Simulation summary

According to r²SCAN on HSE06 geometries, a germanium vacancy (V_Ge) in alpha-quartz GeO2 [P3121] (charge -1, spin 1/2, about C1 symmetry, nucleus: Ge with 4 O at 1.73 to 1.74 Å, 4.42 Å from the atom with the most spin) (remark: this charge is never the stable one; the sign means little, as η is near 1) has a germanium-73 quadrupole coupling constant (QCC) of 7.47 MHz.